Calculated properties

We ran DFT-LDA on TaNbMoP3 in Cm (remark: doubtful: it includes the strain energy of another functional's geometry) and found that its E_f is -0.94 eV/atom. We ran MACE-MPA-0 (machine-learned potential) on SrGaBS4 in P4/nbm and found that its E_f is -1.04 eV/atom. We ran RPA@PBEsol on Ru2Al2Ge in P-3m1 (remark: doubtful: it includes the strain energy of another functional's geometry) and found that its E_f is -0.36 eV/atom. We ran BEEF-vdW on Zr2Pd4ZnAl in P-3m1 and found that its E_f is -0.67 eV/atom. We ran GGA-PBEsol on WRu3C4 in R3m and found that its E_f is 0.51 eV/atom. We ran RPA@r2SCAN on BeMg2O3 in Imm2 and found that its E_f is -2.87 eV/atom. We ran GGA-PBEsol on LaNbSe4 in I41/a and found that its E_f is -1.06 eV/atom. We ran HSE on VTiCN in P4/nmm (remark: doubtful: it includes the strain energy of another functional's geometry) and found that its E_f is -1.19 eV/atom. We ran GGA-PBEsol on Sr4MgTe5 in I4/mmm and found that its E_f is -1.51 eV/atom. We ran GGA-PBEsol on SnSi4Ge2C in Pm and found that its E_f is 0.26 eV/atom. When ordered CsAuSe0.5Te0.25S0.25 in Imm2 is calculated with HSE, the E_f is -0.84 eV/atom. When MgZn5CdO7 in Cm is calculated with GGA-PBEsol, the E_f is -1.56 eV/atom.